First-principles data

r2SCAN gives Fe2Co3Si (P-3m1) a magnetic moment of 1.82 μB/atom.

r2SCAN predicts that CsAlO2 (Fd-3m) has a magnetic moment of 0.00 μB/atom.

rev-vdW-DF2 gives TeBr2 (P1) a magnetic moment of 0.00 μB/atom.

r²SCAN+rVV10 gives Cd8Te7S (P-42m) a magnetic moment of 0.00 μB/atom.

r2SCAN gives ZrTi2O (Cmmm) a magnetic moment of 0.00 μB/atom.

r2SCAN gives Ba2V2O7 (P-1) a magnetic moment of 0.00 μB/atom.

r2SCAN gives ScTaN2 (P63/mmc) a magnetic moment of 0.00 μB/atom.

r2SCAN gives La6Ir2O (P21/c) a magnetic moment of 0.00 μB/atom.

r2SCAN gives YMnSi (Pnma) a magnetic moment of 0.00 μB/atom.

r2SCAN gives inverse Heusler Mn2RuSi a magnetic moment of 0.50 μB/atom.

r2SCAN predicts that Zr5TcZn4 (P4/mmm) has a magnetic moment of 0.00 μB/atom.

r2SCAN predicts that K3SiTe3 (C2/m) has a magnetic moment of 0.00 μB/atom.

r2SCAN predicts that ErCoSi (Pnma) (remark: 4f moments left out) has a magnetic moment of 0.00 μB/atom.

r2SCAN predicts that Pd5Se4 (P21/c) has a magnetic moment of 0.00 μB/atom.

r2SCAN gives Li3Pd4Bi (Pmma) a magnetic moment of 0.00 μB/atom.

r2SCAN predicts that Y2HfO5 (Cmcm) has a magnetic moment of 0.00 μB/atom.

r²SCAN+U predicts that SmCrTeO6 (P-31c) (remark: 4f moments left out) has a magnetic moment of 0.00 μB/atom.

HSE06 gives Rb2CoPd2S4 (Fmmm) (remark: the magnetic order is undecided) a magnetic moment of 0.00 μB/atom.

r2SCAN predicts that Zr2VN3 (Immm) has a magnetic moment of 0.00 μB/atom.

HSE06 gives VO2 (C2) (remark: the magnetic order is undecided) a magnetic moment of 0.33 μB/atom.

r2SCAN gives ScPdBi (P63/mmc) a magnetic moment of 0.00 μB/atom.

r2SCAN predicts that Ni2GaGe3 (P-4m2) has a magnetic moment of 0.00 μB/atom.

rev-vdW-DF2 predicts that ZrSe5 (Cmcm) has a magnetic moment of 0.00 μB/atom.

r2SCAN predicts that thortveitite-type In2Ge2O7 has a magnetic moment of 0.00 μB/atom.